| crystal | space group | case | functional | remark | result |
|---|---|---|---|---|---|
| Y2HfP3 | I4/mmm | - | rev-vdW-DF2 | - | computed band gap 0.00 eV |
| Fe2CoNi3(11-20) | P-3m1 | t_film = 7.4 Å | HSEsol | - | computed band gap 0.00 eV |
| SrCuBiSe3 | P21/m | - | PET-OMat-S+D3(BJ) (machine-learned potential) | - | volume 25.6 Å³/atom |
| L12 MnPt3(311) | - | t_film = 5.8 Å | PBEsol+SOC | - | density of states within about 0.2 eV of the Fermi level 1.055 states/eV per atom; largest spin moment on one atom 3.912 μB; largest orbital moment on one atom, in size 0.044 μB |
| Zr3PbO8 | I-42m | point defect V_Zr× (4-fold site), simulation box of 24 atoms | evGW0@r2SCAN | - | computed widest gap near the Fermi level 1.971 eV; computed gap between filled and empty levels 1.971 eV |
| Mg6La3Zn3AsP8 | P-62m | intermediate pair | optB88-vdW | doubtful: it includes the strain energy of another functional's geometry | interaction energy of the pair (negative for attraction) -0.001 eV |
| Hf2Nb2CN2 | Imm2 | (010) surface, 8.9 Å film | r2SCAN | - | work function 3.22 eV |
| Y2SiS | I41/amd | (100) surface, 11.2 Å film | HSE06 | - | computed band gap 0.00 eV |
| AlN | Fm-3m | point defect Ge_N, 1 out of 27 | r2SCAN | - | net spin moment of the cell 0.999 μB; largest spin moment on one atom 0.306 μB |
| NiCuZnAl | P4mm | point defect Pb_Al, 1 out of 8 | r2SCAN | - | substitution energy 2.85 eV |
| SiP | R3m | sheet, 2 layers | rVV10 | doubtful: two programs disagree under rVV10 | hole mass (harmonic mean over directions) 4.411 m_e |
| MgZnPt6 | Fm-3m | - | LDA | - | density of states within about 0.4 eV of the Fermi level 0.744 states/eV per atom; shear modulus (Hill average) 92.91 GPa; Young's modulus (Hill average) 247.6 GPa; Poisson's ratio (Hill average) 0.333; longitudinal speed of sound in a polycrystal 4.531 km/s; transverse speed of sound in a polycrystal 2.270 km/s |
| Rh3Pt7 | C2/m | (100) surface, 6.9 Å film | PBEsol | - | surface energy 2.45 J/m2 |
| Pd2SeS3 | P21 | point defect Bi_Se, 1 out of 4 | r2SCAN+rVV10 | - | lattice constant a 5.737 Å; lattice constant b 5.640 Å; lattice constant c 7.213 Å; mean distance from the doped site to its 3 nearest neighbours 2.605 Å; change in volume per atom -1.791 % |
| K3Cu2O4 | Cmcm | - | r2SCAN+D3(BJ) | - | largest spin moment on one atom 0.586 μB |
| NbNiGe | I4/mmm | point defect Sb_Ge, 1 out of 10 | r2SCAN | - | density of states within about 0.4 eV of the Fermi level 0.619 states/eV per atom |
| In2TeMoO8(010) | Cmmm | t_film = 10.4 Å | r2SCAN+D3(BJ)-ATM | - | surface energy 0.62 J/m2 |
| B2 PdAl | Pm-3m | point defect Mn_Pd, 1 out of 16 | r2SCAN-L | - | density of states within about 0.4 eV of the Fermi level 0.363 states/eV per atom |
| TaGe(001) | P213 | t_film = 10.2 Å | HSE12 | doubtful: it includes the strain energy of another functional's geometry | surface energy 2.15 J/m2 |
| Mn2Ge(10-10) | P63/mmc | t_film = 10.7 Å | PBEsol | - | density of states within about 0.2 eV of the Fermi level 0.942 states/eV per atom; spin polarisation near the Fermi level -6.02 %; largest spin moment on one atom 3.384 μB |
| Ba2HfOS3 | Immm | - | MACE-MPA-0 (machine-learned potential) | - | lowest optical phonon at the zone centre (negative if imaginary) -65.35 cm⁻¹ |
| HfSc2Ru4In | C2/m | - | r2SCAN | - | volume 16.4 Å³/atom |
| HfS2Br2 | C2/m | sheet, 2 layers | rev-vdW-DF2 | - | computed band gap 1.74 eV |
| NiPS | Pca21 | - | HSE06 | doubtful: it includes the strain energy of another functional's geometry | formation energy -0.37 eV/atom |